- tetragonal cerium lutetium potassium fluoride CeLuK2F8 (space group P4/mmm): r2SCAN meta-GGA net moment 0.08 μB per atom
- rhombohedral lanthanum chromium hydride LaCrH6 (space group R-3m): r2SCAN+SOC (remark: not the ground state) net moment 0.37 μB per atom
- L12 Fe3Pt (space group Pm-3m), +3% strain applied along the [110] axis: v2-sregTM net moment 2.21 μB per atom [measured: unstrained Fe3Pt (Cu3Au (L1_2) type, ordered, Pm-3m): saturation moment per atom = 2.2 μB (extrapolated to 0 K, magnetization)]
- triclinic C6H6Cl6FeO9Ru2 (space group P-1), at 1.5 gigapascals: r2SCAN meta-GGA net moment 0.13 μB per atom
- orthorhombic intermetallic FeCo7 (space group Fmmm): rMS-RPBEl net moment 1.87 μB per atom
- monoclinic calcium chromium vanadium oxide Ca2CrVO6 (space group C2/m), using the Ca2CrTaO6 cell parameters: r2SCAN meta-GGA net moment 0.30 μB per atom
- CuAl2O4 (space group Fd-3m), +1% uniaxial strain along [111]: GGA-PBEsol net moment 0.14 μB per atom
- cubic intermetallic VRuFeIn (space group F-43m), using the TaRuFeIn cell parameters: GGA-PBEsol net moment 0.00 μB per atom
- tetragonal intermetallic Pd4CoNi4 (space group I4/mmm): r2SCAN meta-GGA net moment 0.73 μB per atom
- orthorhombic lanthanum copper nitride La2CuN3 (space group Immm), -1.2% (100) biaxial strain: r2SCAN meta-GGA net moment 0.05 μB per atom
- Heusler FeCo2In (space group Fm-3m): HISS net moment 1.73 μB per atom
- orthorhombic intermetallic Cr3Al2Ga2 (space group Cmmm): r2SCAN meta-GGA net moment 1.27 μB per atom
- tetragonal intermetallic LaFeIrGa2 (space group I-4m2): r2SCAN meta-GGA net moment 0.49 μB per atom
- cubic cesium potassium nickel fluoride Cs2KNiF6 (space group Fm-3m): AM05+SOC net moment 0.10 μB per atom
- SrMnBi2 (space group I-4m2), at 1.5 GPa: HSE06 hybrid DFT net moment 0.00 μB per atom
- monoclinic intermetallic MnPt2Pd8 (space group C2/m), spins antiparallel between neighbouring (110) planes: GGA-PBEsol net moment 0.00 μB per atom
- hexagonal intermetallic Co2Al (space group P6_3/mmc), using the Pd2Al cell parameters: GGA-PBEsol net moment 0.90 μB per atom
- tetragonal intermetallic CoNi4Ag3 (space group P4mm), +3% biaxial strain in (100), no Poisson relaxation: r2SCAN meta-GGA net moment 0.55 μB per atom
- tetragonal intermetallic MnAu5Ag2 (space group I4/mmm): mBEEF net moment 0.57 μB per atom
- orthorhombic manganese iron germanide MnFeGe (space group Pmmn), +2.4% biaxial strain in (001), no Poisson relaxation: SCAN+rVV10 net moment 1.79 μB per atom
- trigonal vanadium tin selenide V2Sn3Se10 (space group P-3m1), at 8 gigapascals: PBEsol+SOC net moment 0.15 μB per atom
- RbCrSe2 (space group R-3m), spins parallel: DFT-LDA net moment 0.75 μB per atom
- cubic intermetallic Mo7Co (space group Im-3m): r2SCAN-L net moment 0.29 μB per atom
- tetragonal intermetallic NiPtCo6 (space group P4/nmm), using the NiPtCu6 cell parameters: r2SCAN meta-GGA net moment 1.60 μB per atom